Calculated properties

According to PBE, L12 Pt3Zn has an average DOS within approximately ±0.2 eV of the Fermi level of 0.907 states/eV per atom and a ⟨vF⟩ of 4.274 10⁵ m/s.
According to PBE, rhombohedral BaTiO3 (uniaxially strained by -1% along [0001]) has a total energy per atom referenced to zero strain of 0.957 meV per atom and a tension-positive uniaxial stress of -2.027 GPa.
According to PBE, SiSn in Pm-3m has a ρ_calc of 5.657 g/cm³, a mean NN distance of 3.036 Å, a cell length a of 3.506 Å and a minimum pair distance r_min around Sn sites of 3.036 Å.
At the PBE level, PbCdSe2 in R-3m (lattice fixed to that of PbHgSe2) shows a computed direct band gap of 0.705 eV.
At the SevenNet-l3i5 (machine-learned potential) level, ordered Sn0.1Si0.4Ge0.5 in Cm shows a K0 of 70 GPa.
At the PBE level, Zr2NbN3 in Immm (+2.4% (001) biaxial strain) shows an average volume per atom of 12 Å³ per atom.
According to SevenNet-l3i5 (machine-learned potential), ordered NaGa0.5Al0.5O2 in P-3m1 has an average volume per atom of 12 Å³ per atom.
According to PBEsol, ordered Cs0.5Rb0.5AuO2 in Amm2 has a directionally averaged hole effective mass (harmonic mean) of 2.023 m_e.
At the HSE06 level, cuprite-type Ag2O (-1.6% (001) biaxial strain) shows a computed direct band gap of 1.193 eV. Experiment gives unstrained Ag2O (Pn-3m) a band gap of 1.4 eV.
At the PBEsol level, HfCd2 in Fd-3m (lattice fixed to that of HfZn2) shows a mean NN distance of 2.704 Å and a mean distance between the cadmium site and the 6 closest atoms of 2.556 Å.
According to PBE+U, Sr2CuCrF10 in P-1 has a formation energy from the elements of -3.2 eV per atom.
According to SevenNet-0 (machine-learned potential), InCu2Sb in P-6m2 has a C44 of 19.18 GPa, a Hill-averaged Poisson ratio of 0.403, a speed of sound (longitudinal, polycrystalline) of 3.507 km/s, a polycrystalline transverse sound velocity of 1.414 km/s and a Debye temperature ΘD from the average sound velocity of 177.6 K.
According to PBE+D3(BJ), akimotoite (MgSiO3) (remark: doubtful: it includes the strain energy of another functional's geometry) has a formation energy from the elements of -2.7 eV per atom. Measurements on MgSiO3 (R-3) find a formation enthalpy of -1509 kJ/mol (akimotoite, 298 K).
According to PBE, Fe5Pd3Pt2 in R-3m has an average DOS within approximately ±0.2 eV of the Fermi level of 1.202 states/eV per atom, a spin polarisation near the Fermi level of -77.91 % and a largest atomic spin magnetic moment of 3.107 μ_B.
According to GFN1-xTB (tight binding), Nb3SnS8 in R3m (remark: doubtful: it relaxed to a cell whose proportions differ from the given one's by over 8%) has an average DOS within approximately ±0.4 eV of the Fermi level of 0.809 states/eV per atom, a C11 of 109.5 GPa, a C12 of 53.11 GPa, a C13 of 32.60 GPa, a C33 of 121.7 GPa and a C44 of -19.51 GPa.
At the PBEsol level, BiScAl2O6 in P21/c (remark: doubtful) shows a directionally averaged hole effective mass (harmonic mean) of 1.059 m_e.
According to MACE-MPA-0 (machine-learned potential), CdSn5O6 in Cmm2 (remark: doubtful: it includes the strain energy of another functional's geometry) has a formation energy from the elements of -1.3 eV per atom.
According to PBE, Sn2SiGeO8 in Immm (+1% biaxial strain in the (001) plane) (remark: doubtful) has an average high-frequency dielectric constant of 4.631 and a n∞ (orientational average) of 2.152.
At the PBE+D3(BJ) level, InGaSSe in P-6m2 shows a C13 of 11.74 GPa, a C33 of 34.96 GPa, a C44 of 11.16 GPa and a Hill-averaged Poisson ratio of 0.246.
According to PET-OMat-S (machine-learned potential), bcc W (-1.5% (001) biaxial strain) has a total energy per atom referenced to zero strain of 12.45 meV per atom and an average in-plane stress (tensile positive) of -8.331 GPa.
According to PBEsol, ordered ZnS0.5Te0.5 in P-4m2 has a C33 of 84.39 GPa, a C44 of 36.60 GPa, a Hill-averaged Poisson ratio of 0.304, a speed of sound (longitudinal, polycrystalline) of 4.384 km/s, a polycrystalline transverse sound velocity of 2.328 km/s and a Debye temperature ΘD from the average sound velocity of 271.2 K.
According to PET-OMAD-S+D3(BJ) (machine-learned potential), SnSSe in C2/m has an average volume per atom of 22 Å³ per atom.
According to PET-OMat-S (machine-learned potential), ZrTi2PdSi4 in Pm (+1.5% biaxial strain in the (010) plane) has an average volume per atom of 16 Å³ per atom.
At the PET-OMat-S (machine-learned potential) level, ordered PtGe0.125Si0.875 in Pm (-0.75% (010) biaxial strain) shows a total energy per atom referenced to zero strain of 1.045 meV per atom and an average in-plane stress (tensile positive) of -1.470 GPa.
At the PBE level, In5BSbPAs4 in Pm shows a ρ_calc of 5.283 g/cm³, a mean NN distance of 2.487 Å, a cell length a of 7.411 Å, a cell length b of 4.219 Å, a c lattice constant of 10.43 Å and a β (conventional cell) of 90.86 deg.
According to PBE, GeHfO4 in Cmmm (uniaxially strained by -1.6% along [001]) (remark: without LO-TO splitting) has an ω_max(Γ) of 788 1/cm.
At the PBEsol level, Ba2TiRuO6 in Pmm2 (+0.75% shear strain between [010] and [100]) shows a net magnetization of 0.0 μ_B/atom.
At the MACE-MPA-0 (machine-learned potential) level, Ga2Al2N3Sb in Pm shows a lowest zone-center optical phonon frequency (negative if imaginary) of 67.76 1/cm.
At the PBEsol level, Ge3N4 in I-43d (on the lattice of Zr3N4) shows a lowest zone-center optical phonon frequency (negative if imaginary) of 142.7 1/cm.
At the r2SCAN+rVV10 level, WVSeTe3 in P3m1 (remark: doubtful: it includes the strain energy of another functional's geometry) shows a formation energy from the elements of -0.3 eV per atom.
According to PET-OMat-S (machine-learned potential), LiCo6P4 in P-6m2 has a formation energy from the elements of -0.7 eV per atom.
According to LDA, TiSnSe4 in P3m1 (+2.25% uniaxial strain along [0001]) has a lowest zone-center optical phonon frequency (negative if imaginary) of 16.85 1/cm.